With HSE06 on r²SCAN geometries, we obtain for an O atom (bonded to 1 In, 1 Ga and 1 Zn; 2.72 Å from the defect) at an O vacancy (charge +2; the missing O was bonded to 2 In and 2 Zn; nearest metals In at 2.4 Å, Zn at 2.4 Å, In at 2.4 Å, Zn at 2.5 Å and Zn at 3.2 Å) in a-InGaZnO₄ cooled at a rate of 270 × 10¹² K/s (remark: such values missed their lab check; a learned potential made the glass) a quadrupole coupling C_Q of ¹⁷O of 4.87 MHz.